[transition-state theory on r2SCAN+rVV10 (no better than guessing on published processes)] pristine Mo(110) against a methylated amorphous SiO2 model of SiOCH bearing 2.8 Si-CH3 and 1.4 OH groups per nm², initial uptake of bis(ethylcyclopentadienyl)ruthenium after the inhibitor (dimethylamino)trimethylsilane (100 Pa; a full layer wherever it stays), precursor partial pressure 10 Pa (remark: this method missed its lab check on sticking probabilities; first steps on ideal surfaces, not a film's selectivity; one patch of a glass that a learned potential made; the slab may have a lower form; this approach missed its lab check on selectivity; uptake on Mo(110) may be too high): log10 of the uptake rate on Mo(110) over that on SiOCH (150 °C) = 19.6, log10 of the uptake rate on Mo(110) over that on SiOCH (250 °C) = 14.7, log10 of the uptake rate on Mo(110) over that on SiOCH (350 °C) = 11.7